Simulation summary

hybrid DFT (HSE06) gives YTiRuO₆ (P2/c, No. 13) a total (electronic + ionic) dielectric constant of 29.

DFT (r2SCAN) gives the (001) surface of ZrGeAs (P4/nmm) a γ_surf of 0.8 J m-2.

DFT (r2SCAN) gives LuAuSi (F-43m) a formation energy of -0.7 eV atom⁻¹.

r2SCAN+U, with HSE06's ε∞ gives PbVO3 (P21/m) a total (electronic + ionic) dielectric constant of 17.

DFT (r2SCAN) predicts that Ba4Ca2LaAgHf8O24 (Pm) has a cell volume per atom of 14 Å^3/atom.

DFT (PBEsol) gives YCu2 (Imma) a 300 K nanowire resistivity for a square cross section 8 nm on a side of 27.5 μΩ cm.

HSE06 with spin-orbit coupling where it matters, over all directions predicts that Bi₂O₃ (Fd-3m, No. 227) has a conduction-band effective mass of 0.61 m_e.

Boltzmann equation in r2SCAN gives P₂O₅ (P4₁2₁2, No. 92) (temperature: 300, grain: 20) an average lattice thermal conductivity at 300 K from the Boltzmann transport equation with r2SCAN of 14.61 W/(m·K), a lattice thermal conductivity along the least conductive direction at 300 K (BTE, r2SCAN) of 8.70 W/(m·K), a highest-to-lowest directional ratio of lattice thermal conductivity κl at 300 K obtained by solving the BTE with r2SCAN force constants of 3.04, a mean relative phonon linewidth at 300 K (BTE, r2SCAN) of 0.85 %, a coherence fraction κC/(κP + κC) at 300 K from r2SCAN BTE calculations of 3.36 % and an isotropically averaged lattice contribution to the thermal conductivity for a crystallite size of 20 nm at 300 K (DFT, r2SCAN) of 5.8 W/(m·K).